{"compound": "tetragonal AlFe4Ge2Si4", "space_group": "P4/mmm", "system": "no spin", "method": "DFT-r2SCAN", "theoretical band gap [eV]": 0.0}
{"compound": "monoclinic Na3O4Ru", "space_group": "P2/c", "method": "DFT-r2SCAN", "largest atomic moment [μB]": 1.45, "magnetisation [T]": 0.00, "lead of parallel spins over the best other order [meV per magnetic atom]": -64.1}
{"compound": "RhNbF8", "space_group": "C2/m", "method": "r²SCAN+rVV10", "magnetic moment [μB/atom]": 0.0}
{"compound": "Fr2Te", "space_group": "Pnma", "method": "DFT-HSE06", "theoretical band gap [eV]": 2.1}
{"compound": "tetragonal AsCaCu", "space_group": "P4/nmm", "method": "DFT-HSE06", "theoretical band gap [eV]": 0.4}
{"compound": "triclinic Se4TeTi2V", "space_group": "P-1", "method": "r²SCAN+rVV10", "density [g/cm³]": 5.64, "energy above competing phases [meV/atom]": 17, "cohesive energy [eV/atom]": 4.67}
{"compound": "Cu2PF", "space_group": "P-1", "method": "r²SCAN+rVV10", "volume [Å³/atom]": 13}
{"compound": "monoclinic O7RuV2", "space_group": "C2/c", "method": "r²SCAN+rVV10", "volume [Å³/atom]": 10}
{"compound": "trigonal thallium(I) sulfide", "space_group": "P-3m1", "method": "r²SCAN+rVV10", "shear modulus [GPa]": 9, "Young's modulus [GPa]": 23}
{"compound": "rhombohedral F6OSi2", "space_group": "R-3", "method": "DFT-r2SCAN", "volume [Å³/atom]": 14}
{"compound": "NaSbN2", "space_group": "I-42d", "method": "AFQMC on cohesion (against r²SCAN)", "correction by AFQMC to the cohesive energy [eV per atom]": 0.07}
{"compound": "tetragonal Ga4Sb2SnTe", "space_group": "I-42m", "method": "G0W0 from HSE06 with spin-orbit coupling", "inversion energy by G0W0 (negative if inverted) [eV]": 0.69, "margin of the class by G0W0 [eV]": 0.69}
{"compound": "orthorhombic HfRu2Te6", "space_group": "Pnnm", "method": "r²SCAN+rVV10", "formation energy [eV/atom]": -0.4}
{"compound": "TiTa2VCr5", "space_group": "Imm2", "method": "DFT-r2SCAN", "density [g/cm³]": 9.70, "energy above competing phases [meV/atom]": 38, "cohesive energy [eV/atom]": 4.74, "states at Fermi level [per eV per atom]": 0.50}
{"compound": "triclinic CsK4BaMg8Ga8(NO)F48·2H2O (1-10) surface", "space_group": "P1", "method": "DFT-r2SCAN", "remark": "perhaps lowered by a distortion", "surface energy [J/m2]": 0.6}
{"compound": "monoclinic NdSbTi5", "space_group": "P21/m", "method": "DFT-r2SCAN", "density [g/cm³]": 5.55, "energy above competing phases [meV/atom]": 63, "states at Fermi level [per eV per atom]": 0.76}